DFT results

formula; space group; system; theory; DOS near EF (about ±0.2 eV) [states/eV per atom]; E(ε) − E(0) [meV per atom]; average in-plane stress (σxx + σyy)/2 (tensile > 0) [GPa]
CaLaRu2Sn2; P4mm, tetragonal; +4.5% biaxial strain in (001), no Poisson relaxation; mBEEF; 0.554; 56.18; 7.785